Computed values

With HSE06 hybrid DFT, we obtain for Co on Si's site near the interface of pseudomorphic Si0.75Ge0.25 on Si(001) (d = 2.1 Å from interface 1 into Si₀.₇₅Ge₀.₂₅, NN: 4 Si) (remark: one site in one model; this method missed its lab check) a Fermi contact coupling of 59Co at the atom carrying the most spin, charge state -1 of -122.7 MHz.